At the HSE06 + one-dimensional multiphonon theory level, N_O in baddeleyite-type HfO2 (O site with Hf coordination number 3 and average bond distance 2.08 Å, supercell moment 1 μB for charge +2, 0 μB for charge +1, metastable atomic arrangement for charge +1) (remark: it has rearranged away from the named sites; one charge is never the lowest (negative U); the host also self-traps holes; from an extrapolated curve; other routes probably dominate; depends on where the coupling is taken; such values missed their lab check badly, and real capture can be far faster) shows a hole capture cross section by direct multiphonon emission at 300 K for the defect in charge state +1 of 6.9e-19 cm², a hole capture cross section by direct multiphonon emission at 150 K for the defect in charge state +1 of 8.4e-20 cm², a hole capture cross section by direct multiphonon emission at 450 K for the defect in charge state +1 of 1.7e-18 cm², a C_p (300 K, direct multiphonon capture, defect charge q = +1 before capture) of 4.6e-12 cm³/s and an E_a(σ_p) near 300 K, q = +1 before capture of 0.07 eV.